{"formula": "a shorted capacitor of polar (Pca21) Hf0.5Zr0.5O2 (111) between Rh(111) electrodes", "case": "6 cation planes thick, ordered alloy, fcc Rh strained to fit the film, abrupt single-domain model, polarization counted from cubic fluorite, with 1/2 O removed for each outermost cation at its top interface, polarized toward the top interface, planes counted from the interface that the polarization points away from", "xc": "r2SCAN+rVV10", "remark": "not checked against measurements", "LDOS at E_F (cation plane 1) [per eV per cation]": 0.046, "LDOS at E_F (cation plane 2) [per eV per cation]": 0.0028, "LDOS at E_F (cation plane 3) [per eV per cation]": 0.00013, "LDOS at E_F (cation plane 4) [per eV per cation]": 0.00024, "LDOS at E_F (cation plane 5) [per eV per cation]": 0.0047, "LDOS at E_F (cation plane 6) [per eV per cation]": 0.097}
{"formula": "a shorted capacitor of polar (Pca21) HfO2 (001) between Hf-ended HfN(111) electrodes", "case": "8 cation planes thick, rock-salt HfN strained to fit the film, abrupt single-domain model, polarization counted from cubic fluorite, planes counted from the interface that the polarization points away from", "xc": "r2SCAN+rVV10", "remark": "not checked against measurements; the electrode is strained by up to 5.8%", "LDOS at E_F (cation plane 1) [per eV per cation]": 0.11, "LDOS at E_F (cation plane 2) [per eV per cation]": 0.0053, "LDOS at E_F (cation plane 3) [per eV per cation]": 0.00036, "LDOS at E_F (cation plane 4) [per eV per cation]": 4.7e-05, "LDOS at E_F (cation plane 5) [per eV per cation]": 0.00010, "LDOS at E_F (cation plane 6) [per eV per cation]": 0.0014}
{"formula": "wurtzite-phase ZnO (0001) layer between two grounded Co (0001) contacts", "case": "8 cation planes thick, hcp Co strained to fit the film, abrupt single-domain model, planes counted from the interface that the polarization points away from", "xc": "r2SCAN+rVV10", "remark": "not checked against measurements; an electrode reconstructed", "LDOS at E_F (cation plane 1) [per eV per cation]": 0.029, "LDOS at E_F (cation plane 2) [per eV per cation]": 0.013, "LDOS at E_F (cation plane 3) [per eV per cation]": 0.0079, "LDOS at E_F (cation plane 4) [per eV per cation]": 0.0041, "LDOS at E_F (cation plane 5) [per eV per cation]": 0.0019, "LDOS at E_F (cation plane 6) [per eV per cation]": 0.0012}
{"formula": "a shorted capacitor of polar (Pca21) Hf0.5Zr0.5O2 (001) between W(110) electrodes", "case": "8 cation planes thick, ordered alloy, bcc W strained to fit the film, single domain, polarization counted from cubic fluorite, with Ga in place of all the outermost cations and 1/2 O removed for each outermost cation at its top interface, polarized toward the top interface, planes counted from the interface that the polarization points away from", "xc": "r2SCAN+rVV10", "remark": "not checked against measurements; an interface reacted", "LDOS at E_F (cation plane 1) [per eV per cation]": 0.11, "LDOS at E_F (cation plane 2) [per eV per cation]": 0.0056, "LDOS at E_F (cation plane 3) [per eV per cation]": 0.00032, "LDOS at E_F (cation plane 4) [per eV per cation]": 2.7e-05, "LDOS at E_F (cation plane 5) [per eV per cation]": 6.2e-05, "LDOS at E_F (cation plane 6) [per eV per cation]": 0.00082}
{"formula": "a shorted capacitor of polar (Pca21) Hf0.5Zr0.5O2 (001) between Hf-ended HfN(111) electrodes", "case": "8 cation planes thick, ordered alloy, rock-salt HfN strained to fit the film, abrupt single-domain model, polarization counted from cubic fluorite, polarized from bottom to top, with one O moved from the film's outermost layer into the electrode at the bottom interface, one per 79 Å², neutral cell, planes counted from the interface that the polarization points away from", "xc": "r2SCAN+rVV10", "remark": "not checked against measurements; the electrode is strained by up to 5.3%; the film became distorted at an interface", "LDOS at E_F (cation plane 1) [per eV per cation]": 0.26, "LDOS at E_F (cation plane 2) [per eV per cation]": 0.019, "LDOS at E_F (cation plane 3) [per eV per cation]": 0.0016, "LDOS at E_F (cation plane 4) [per eV per cation]": 0.00031, "LDOS at E_F (cation plane 5) [per eV per cation]": 0.0010, "LDOS at E_F (cation plane 6) [per eV per cation]": 0.016}
{"formula": "Mo(110)/w-Al0.67Sc0.33N(0001)/Mo(110) capacitor in short circuit", "case": "8 cation planes thick, ordered alloy with zigzag chains of the rarer cation, bcc Mo strained to fit the film, abrupt single-domain model, with Pt in place of the metal of the electrode's first plane at its top interface, polarized toward the top interface, planes counted from the interface that the polarization points away from", "xc": "r2SCAN+rVV10", "remark": "not checked against measurements; an electrode reconstructed", "LDOS at E_F (cation plane 1) [per eV per cation]": 0.042, "LDOS at E_F (cation plane 2) [per eV per cation]": 0.0043, "LDOS at E_F (cation plane 3) [per eV per cation]": 0.00057, "LDOS at E_F (cation plane 4) [per eV per cation]": 8.8e-05, "LDOS at E_F (cation plane 5) [per eV per cation]": 0.00027, "LDOS at E_F (cation plane 6) [per eV per cation]": 0.0012}